crystal, symmetry, functional, E_form [eV atom⁻¹]
monoclinic HfNbO4, C2/m, r2SCAN, -3.25
orthorhombic CaTe2O7, P212121, r2SCAN, -1.48
Hf16Ta4TlC16Sb8, R3m, r2SCAN+rVV10, -0.85
SbI3Br2Cl6, P-1, r2SCAN+D4, -0.51
sulvanite-type Cu3TaSe4, P-43m, r2SCAN, -0.60
rhombohedral Sc4Hf3TaN8, R-3m, r2SCAN, -2.01
Hf2TaOs4In, P4/mmm, LDA, -0.33
cubic Cu3WO6, Pa-3, r2SCAN+U, -1.35